compound, symmetry, case, theory, remark, result
titanium tungsten boride (TiWB2), Amm2, -, LDA, -, density of states within about 0.2 eV of the Fermi level 0.221 states/eV per atom; mean Fermi velocity 4.523 10⁵ m/s
Au2CdSnSeSTe2, Cm, -, AM05, -, density of states within about 0.2 eV of the Fermi level 0.059 states/eV per atom
AlB2-type NbB2, P6/mmm, -, BLYP, -, density of states within about 0.2 eV of the Fermi level 0.383 states/eV per atom; mean Fermi velocity 7.646 10⁵ m/s
Hf2Zr2CN, Cmmm, -, optB88-vdW, -, density of states within about 0.2 eV of the Fermi level 0.553 states/eV per atom
1T-PdSe2, P-3m1, -1% uniaxial strain along [0001], OFR2, -, "density of states within about 0.2 eV of the Fermi level 0.402 states/eV per atom; mean Fermi velocity 5.395 10⁵ m/s; energy relative to the unstrained cell 0.412 meV/atom; uniaxial stress, positive in tension -0.493 GPa"
Y2SiSe, P4/mmm, lattice parameters set to Sc2SiSe values, MS-B86bl, -, density of states within about 0.2 eV of the Fermi level 0.186 states/eV per atom; mean Fermi velocity 6.198 10⁵ m/s
HfTiZrSn intermetallic, P4mm, lattice parameters set to HfTiNbSn values, LDA, -, density of states within about 0.2 eV of the Fermi level 1.262 states/eV per atom; mean Fermi velocity 2.466 10⁵ m/s
molybdenum vanadium nitride (MoVN), P3m1, -, r2SCAN+SOC, -, density of states within about 0.2 eV of the Fermi level 0.699 states/eV per atom; mean Fermi velocity 4.729 10⁵ m/s
Pb2HgSSe2, P3m1, on the lattice of Cd2HgSSe2, GGA-PBEsol, "doubtful: a control may not isolate what it is meant to, or may not be quite as described", density of states within about 0.2 eV of the Fermi level 0.263 states/eV per atom
rock-salt tin monoarsenide, -, 3 GPa, LDA, -, density of states within about 0.2 eV of the Fermi level 0.295 states/eV per atom; mean Fermi velocity 15.69 10⁵ m/s
BaCu2As2, P4/nmm, -, HSE06, -, density of states within about 0.2 eV of the Fermi level 0.313 states/eV per atom
SrCo3Ga2 intermetallic, P6/mmm, lattice parameters set to SrIr3Ga2 values, LDA, -, density of states within about 0.2 eV of the Fermi level 1.517 states/eV per atom; spin polarisation near the Fermi level -63.23 %; largest spin moment on one atom 0.791 μB
SbB3P2As2, P3m1, -, r²SCAN, -, density of states within about 0.2 eV of the Fermi level 0.111 states/eV per atom
Co2SnGe2, P-3m1, -, MS-B86bl, -, density of states within about 0.2 eV of the Fermi level 0.531 states/eV per atom
Ti2VPt intermetallic, P4/mmm, lattice parameters set to Hf2VPt values, LDA, -, density of states within about 0.2 eV of the Fermi level 1.126 states/eV per atom; mean Fermi velocity 3.101 10⁵ m/s
Ti2RhSi2, P4/mbm, -, r2SCAN+D3(BJ)-ATM, -, density of states within about 0.2 eV of the Fermi level 0.493 states/eV per atom